We ran RPBE//r²SCAN+rVV10 on the etch step *WO2 + *Cl → WO2Cl(g) (the W is an adatom, and takes Cl from the terrace) on W(110) at a terrace loading of 3.5 Cl/nm² (1.13 nm² supercell) (remark: not checked against measurements; a higher saddle may lie on the way) and found that its activation energy Ea is 0.97 eV and its energy barrier of the back reaction from the adsorbed products is 0.67 eV.
We ran ωB97M-V//r²SCAN+rVV10 with a CCSD(T) cluster correction on the etch step (*Si)2SiF2 + HF(g) → (*Si)SiF3 + *SiH (HF breaking the Si-Si back bond; once the site has reacted with 1 F2) on Si(100) 2×1 with both atoms of every dimer bearing one F (1.18 nm² supercell) (remark: r2SCAN+rVV10 missed its lab check on barriers) and found that its Ea from the adsorbed state is 1.76 eV, its TS energy relative to separated reactants is 1.44 eV, its activation energy of the reverse reaction is 2.75 eV and its overall energy barrier (largest energy rise from any state to any later state) is 1.76 eV.
When the ligand transfer F* + HCl → Cl* + HF, which hands Cl to a top Hf atom (originally bonded to 6 F) on a-HfF₄ (1.39 nm² supercell) is calculated with r²SCAN+rVV10 (remark: this method missed its lab check on barriers; one site of one small amorphous model), the Ea from the adsorbed state is 0.31 eV, the TS energy relative to separated reactants is -0.26 eV, the energy barrier of the back reaction from the adsorbed products is 0.20 eV and the max_(i<j) (Ej − Ei) along the reaction path, including desorption is 0.76 eV.
We ran rev-vdW-DF2//r²SCAN+rVV10 on the ligand transfer F* + Si(CH3)4 → CH3* + SiF(CH3)3, which hands CH3 to a top La atom (originally bonded to 9 F) on LaF3(0001) (1.33 nm² cell) (remark: r2SCAN+rVV10 missed its lab check on barriers) and found that its Ea from the adsorbed state is 2.13 eV and its TS energy relative to separated reactants is 1.76 eV.
When the etch step (*O)3SiF + HF(g) + HF(g) → (*O)2SiF2 + *OH + HF(g) (HF breaking the Si-O back bond, with a second HF as the proton's relay) on amorphous SiO2 with 1.4 free OH per nm² (at the Si that starts bonded to F at 1.58, O at 1.62, O at 1.64 and O at 1.66 Å, whose 1.66 Å bond breaks, 1.45 nm² cell) is calculated with HSE06-D3(BJ)//r²SCAN+rVV10 (remark: r2SCAN+rVV10 missed its lab check on barriers; a lower adsorbed state, with the proton already passed, may exist; one patch of a glass that a learned potential made; one site of one small amorphous model; the surface is metastable, as it has a lower form), the Ea (from the adsorbed state) is 1.03 eV.
When the reaction O-H* + HfI4 → O-HfI3* + HI on a-HfO₂ with an OH site density of 6.7 sites/nm² (surface cell area 1.19 nm²) is calculated with optB88-vdW//r²SCAN+rVV10 (remark: r2SCAN+rVV10 missed its lab check on barriers; one patch of a glass that a learned potential made), the activation barrier relative to the adsorbed state is 0.68 eV and the TS energy relative to separated reactants is -1.98 eV.
When the etch step (*N)2SiF2 + H2O(g) → (*N)SiF2(OH) + *NH (H2O breaking the Si-N back bond; once the site has reacted with 1 HF; the site also has a dative bond to *NH) on a-Si₃N₄ with 4.3 NH₂/nm² and 4.3 NH/nm² (at the Si that starts bonded to F at 1.64, F at 1.68, N at 1.86, N at 1.96 and N at 1.97 Å, whose 1.96 Å bond breaks, 1.16 nm² cell) is calculated with rev-vdW-DF2//r²SCAN+rVV10 (remark: r2SCAN+rVV10 missed its lab check on barriers; a barrierless path may exist; a higher saddle may lie on the way; its edge-sharing tetrahedra may be unusually reactive; one patch of a glass that a learned potential made; one site of one small amorphous model; the saddle covers only a later part of the step; the surface is metastable, as it has a lower form), the Ea (from the adsorbed state) is 1.22 eV and the barrier height relative to the separated reactants is 0.53 eV.
When the reaction H* + H* → H2(g) (recombinative desorption) at facing atoms of two dimer rows (Ge-H and Ge-H) on H-passivated Si(001)-(2×1) (2.36 nm² supercell) is calculated with HSE06-D3(BJ)//r²SCAN+rVV10 (remark: r2SCAN+rVV10 missed its lab check on barriers; the path was followed in a higher electronic state), the reaction barrier is 2.12 eV and the reverse barrier height with respect to the products in their adsorbed state is 0.37 eV.
We ran RPBE//r²SCAN+rVV10 on the reaction Ta(NMe2)5 → TaC8H23N4* + C2H6N* + H* (in which further bonds part too; Ta(NMe2)5 = pentakis(dimethylamido)tantalum) on clean (110) surface of molybdenum (surface cell area 1.12 nm²) (remark: r2SCAN+rVV10 missed its lab check on barriers; a lower path may exist; other bonds change too; the adsorbed molecule has a nearly broken bond) and found that its activation barrier relative to the adsorbed state is 0.38 eV.
We ran rev-vdW-DF2//r²SCAN+rVV10 on the reaction Hthd → C11H19O2* + H* (by C-H scission, with the H going to the surface's N; Hthd = 2,2,6,6-tetramethyl-3,5-heptanedione (enol)) on clean TiN(100) surface (surface cell area 1.78 nm²) (remark: r2SCAN+rVV10 missed its lab check on barriers) and found that its activation barrier relative to the adsorbed state is 1.93 eV and its TS energy relative to separated reactants is 0.12 eV.
When the ligand transfer F* + Sn(acac)2 → acac* + SnF(acac), which hands acac to a top Al atom (originally bonded to 2 O and 2 F) on amorphous-phase Al₂O₃, θ(F) = 7.2 nm⁻² (1.11 nm² supercell) is calculated with HSE06-D3(BJ)//r²SCAN+rVV10 (remark: r2SCAN+rVV10 missed its lab check on barriers; a higher saddle may lie on the way; one patch of a glass that a learned potential made; the surface is metastable, as it has a lower form), the Ea from the adsorbed state is 0.78 eV, the TS energy relative to separated reactants is -1.45 eV, the energy barrier of the back reaction from the adsorbed products is 0.83 eV and the max_(i<j) (Ej − Ei) along the reaction path, including desorption is 1.44 eV.